Simulation summary

Compound & System & Theory & Remark & Mean optical dielectric constant \\
\hline
Gd,Ta-codoped polar orthorhombic ZrO₂ (Pca2₁) with 12.5% Gd and 12.5% Ta on the cation sites & fully relaxed, single Zr₂₄Gd₄Ta₄O₆₄ SQS & DFT-r2SCAN & not checked against measurements & 5.02 \\
magnesium-doped Hf₀.₅Zr₀.₅O₂ in the polar Pca2_1 phase, Mg on 6.25% of cation sites with compensating V_O on 3.12% of O sites & fully relaxed, single Hf₁₅Zr₁₅Mg₂O₆₂ SQS & DFT-PBEsol & not checked against measurements & 5.16 \\
t-phase ZrO₂ (space group P42/nmc) with 12.5 cation% Ti & coherent with the (001) plane of the polar phase at -2% biaxial strain, in its own most stable orientation, one SQS supercell (Zr₂₈Ti₄O₆₄) & DFT-r2SCAN & not checked against measurements; the tetragonal cell is distorted, and is tetragonal only on average & 5.22 \\
Hf₀.₅Zr₀.₅O₂:Ga (18.8 cat%) in the monoclinic P21/c phase with compensating V_O on 4.69% of sites & fully relaxed, single Hf₁₃Zr₁₃Ga₆O₆₁ SQS & DFT (LDA) & not checked against measurements; the cell is held, and may deform if free & 4.92 \\
P42/nmc-phase HfO₂ whose cation sites are 9.38% Ba and whose O sites are 4.69% vacant, the vacancies compensating the dopant & fully relaxed, single Hf₂₉Ba₃O₆₁ SQS & DFT-PBEsol & not checked against measurements; the tetragonal cell is distorted, and is tetragonal only on average & 5.02 \\
tetragonal (P42/nmc) ZrO2 with Pb on 6.25% of the cation sites and compensating vacancies on 3.12% of the O sites & stress-free, one quasi-random Zr30Pb2O62 cell & DFT-r2SCAN & not checked against measurements; the tetragonal cell is distorted, and is tetragonal only on average & 5.16 \\
polar orthorhombic (Pca21) HfO2 with Ba on 6.25% of the cation sites and compensating vacancies on 3.12% of the O sites & stress-free, one quasi-random Hf30Ba2O62 cell & DFT (LDA) & not checked against measurements & 5.11 \\
t-phase ZrO₂ (space group P42/nmc) with 6.25 cation% Si & coherent with the (111) plane of the polar phase at -2% biaxial strain, in its own most stable orientation, one SQS supercell (Zr₃₀Si₂O₆₄) & DFT-PBEsol & not checked against measurements & 5.41 \\